Computed values

HgCr2F6 [Fd-3m] was studied in r²SCAN+U, where its largest atomic moment equals 2.41 μB, its magnetisation equals 0.00 T and its lead of parallel spins over the best other order equals -9 meV per magnetic atom.
Within r2SCAN meta-GGA, CrSiB [Cmcm] (treated as non-magnetic) is found to have a volume of 9.4 Å³ per atom.